An O atom (bonded to 3 In; 3.49 Å from the defect) at an O vacancy holding two H (charge 0; as two H on metals; the missing O was bonded to 2 In and 1 Ga; nearest metals Ga at 1.8 Å, In at 2.3 Å, In at 2.4 Å, Ga at 3.2 Å and Ga at 3.4 Å) in low-density a-InGaZnO4 model with ρ = 5.24 g·cm⁻³ was studied in LAK on r2SCAN geometries (remark: such values missed their lab check; a learned potential made the glass), where its ¹⁷O quadrupole coupling constant (C_Q) equals 5.18 MHz.